First-principles data

According to r2SCAN+rVV10, the reaction [C4H9S]* + AlMe2(OiPr) → Me* + [C4H9S]AlMe(OiPr)* (AlMe2(OiPr) = isopropoxodimethylaluminium) at a full inhibitor layer of butanethiol (bound by BuSH → C4H9S* + ½ H2; 5.7 per nm²), less one molecule per cell, on bare Ru(0001) (1.57 nm² cell) has a reacting Al-S distance at the transition state of 2.96 Å, a reacting Al-C distance at the transition state of 2.58 Å, a reacting C-Ru distance at the transition state of 3.56 Å and a reacting S-Ru distance at the transition state of 2.34 Å. According to r2SCAN+rVV10, tetrakis(dimethylamido)hafnium adsorbed on a full inhibitor layer of ethanethiol (bound by EtSH → C2H5S* + ½ H2; 6.1 per nm²) on Cu(111) (clean surface) (simulation cell cross-section 1.48 nm²) (remark: not checked against measurements) has an adsorption energy for molecular (undissociated) adsorption, negative if favourable of -0.51 eV. According to optB88-vdW//rev-vdW-DF2, CH3Cl* ⟶ CH3* + Cl* at the Si-terminated (011) facet of PtSi (lattice constants b < a < c) (remark: the same calculation in rev-vdW-DF2 missed its lab check) has an energy barrier for the surface reaction from the adsorbed initial state of 0.47 eV and a transition-state level on the energy profile, with the gas-phase reactant as zero of 0.11 eV. According to r2SCAN on HSE06 geometries, B_Si-Mg_Si in low quartz (silica) (charge 0, spin 1/2, about C1 symmetry, nucleus: B with 3 O at 1.35 to 1.38 Å, part of the defect, 3.04 Å from the atom with the most spin) has a ¹¹B nuclear quadrupole coupling eQV_zz/h of 3.32 MHz and a local spin population from Voronoi analysis of 0.000 electrons.